{"formula": "intermetallic W3Be2", "sg": "P4/mbm", "xc": "DFT-r2SCAN", "mean atomic volume [Å3/atom]": 12.4}
{"formula": "Ge2TeCl2", "sg": "P-3m1", "xc": "r2SCAN+rVV10", "magnetic moment [μB/atom]": 0.00}
{"formula": "Na3Sc(BO3)2", "sg": "P-1", "xc": "DFT-r2SCAN", "magnetic moment [μB/atom]": 0.00}
{"formula": "thallium silver selenide (TlAgSe)", "sg": "P4/nmm", "experiment": "TlAgSe (phase not stated): formation enthalpy = -75.8 kJ/mol (298 K, EMF)", "xc": "r2SCAN+rVV10", "formation energy per atom [eV per atom]": -0.30}